Within optPBE-vdW, substitutional Co on the Ti site in alpha-PbO2-type titanium dioxide (6.25% Co doping) is found to have a total spin moment ms of the cell of 0.999 μ_B and a maximum local spin moment of 0.605 μ_B.
Pb substituting for Mn in Rb2MnF5 [P4/mmm] (1 in 4) was studied in PBEsol, where its total spin moment ms of the cell equals 3 μ_B and its maximum local spin moment equals 3.281 μ_B.
Within r2SCAN+rVV10, substitutional Cd on the Zr site in ferroelectric orthorhombic zirconia (25% Cd doping) is found to have a total spin moment ms of the cell of 2 μ_B and a maximum local spin moment of 0.499 μ_B.
Within SOGGA, a neutral I vacancy (site 2 of 2) in SnI2O6F2 [P21] (44-atom cell) is found to have a total spin moment ms of the cell of 1.001 μ_B and a maximum local spin moment of 0.353 μ_B.
The neutral F vacancy (site 1 of 3) in BaF5Ti [C2/c] (42-site supercell) was studied in PBEsol+U, where its total spin moment ms of the cell equals 7 μ_B and its maximum local spin moment equals 1.283 μ_B.
Te substituting for Br in a sheet of NbS2Br2 (1 in 12) was studied in r2SCAN+D3(BJ)-ATM, where its total spin moment ms of the cell equals 1 μ_B and its maximum local spin moment equals 0.518 μ_B.
Substitutional Si on the Bi site in cubic potassium bismuthide (1 in every 8 substituted) was studied in r2SCAN, where its total spin moment ms of the cell equals 1 μ_B.
A neutral As interstitial in In6PAs2Sb3 [Cm] (24-atom cell) was studied in optB86b-vdW (remark: doubtful), where its total spin moment ms of the cell equals 0.236 μ_B and its maximum local spin moment equals 0.062 μ_B.
Within r2SCAN+D3(BJ)-ATM, Zn substituting for Al (next to 4 P) in InAl3P3Sb [R3m] (1 in 12) (remark: doubtful: the moment doesn't fit the electron count, so bands are partly filled on this k-mesh) is found to have a total spin moment ms of the cell of 0.556 μ_B and a maximum local spin moment of 0.068 μ_B.
Substitutional Cr on the Pt site in HfPtSe6Zr [Cm] (16.7% Cr doping) was studied in rVV10 (remark: doubtful: the moment doesn't fit the electron count, so bands are partly filled on this k-mesh), where its total spin moment ms of the cell equals 2.816 μ_B and its maximum local spin moment equals 2.756 μ_B.
Substitutional Cu on the Mn site (9-fold site) in Ca2Mn2O2SSe [P1] (1 in every 8 substituted) was studied in BEEF-vdW, where its total spin moment ms of the cell equals 4 μ_B and its maximum local spin moment equals 4.167 μ_B.
Co substituting for B in BN [F-43m] (12.5% Co) was studied in WC, where its total spin moment ms of the cell equals 2 μ_B and its maximum local spin moment equals 1.387 μ_B.
Within r2SCAN+rVV10, Ag substituting for Ca in CaFeO2Cl [C2/m] (1 in 6) (remark: not the ground state) is found to have a total spin moment ms of the cell of 29 μ_B and a maximum local spin moment of 3.919 μ_B.
Within r2SCAN+rVV10, Nb substituting for Si in Ni2SiO4 [Fd-3m] (1 in 4) is found to have a total spin moment ms of the cell of 15 μ_B and a maximum local spin moment of 1.626 μ_B.
Within HSEsol, a neutral Pd antisite on the Te site in CrPd5Te [P4/mmm] (28-site supercell) (remark: not the ground state) is found to have a total spin moment ms of the cell of 14.52 μ_B and a maximum local spin moment of 3.598 μ_B.
Substitutional Cl on the O site (site 1 of 2) in Ca2Na3O6Ta [Fddd] (1 in every 12 substituted) was studied in r2SCAN, where its total spin moment ms of the cell equals 1 μ_B.
The neutral P vacancy (site 1 of 4) in Al4InP4Sb [R3m] (40-site supercell) was studied in r2SCAN+D3(BJ)-ATM (remark: doubtful), where its total spin moment ms of the cell equals 0.330 μ_B and its maximum local spin moment equals 0.028 μ_B.
Within vdW-DF-C09, Sn substituting for Bi in BiInMn2O6 [R3] (1 in 4) is found to have a total spin moment ms of the cell of 33 μ_B and a maximum local spin moment of 4.104 μ_B.
Substitutional Ga on the C site in C6Cs2FeMgN6 [Fm-3m] (1 in every 12 substituted) was studied in PBEsol (remark: doubtful: the cell isn't fully relaxed), where its total spin moment ms of the cell equals 1 μ_B and its maximum local spin moment equals 0.522 μ_B.
Substitutional Si on the N site in BiNSr3 [Pm-3m] (1 in every 7 substituted) was studied in r2SCAN+rVV10 (remark: doubtful), where its total spin moment ms of the cell equals 0.185 μ_B and its maximum local spin moment equals 0.067 μ_B.
Substitutional N on the Si site (site 2 of 4) in Si2Sn [P2/m] (1 in every 16 substituted) was studied in r2SCAN+D3(BJ)-ATM (remark: doubtful: the moment doesn't fit the electron count, so bands are partly filled on this k-mesh), where its total spin moment ms of the cell equals 0.696 μ_B and its maximum local spin moment equals 0.220 μ_B.
A neutral interstitial Li atom in CrF6FeTl2 [I4/mmm] (30-site supercell) was studied in PBEsol, where its total spin moment ms of the cell equals 23 μ_B.
Within PBEsol, substitutional Zn on the Al site in AlBaFO4Sr2 [I4/mcm] (1 in every 4 substituted) is found to have a total spin moment ms of the cell of 1 μ_B and a maximum local spin moment of 0.175 μ_B.
Substitutional Sb on the Se site (site 2 of 2) in S3Se2Te3Zn8 [Pm] (1 in every 4 substituted) was studied in AM05 (remark: doubtful), where its total spin moment ms of the cell equals 0.334 μ_B and its maximum local spin moment equals 0.076 μ_B.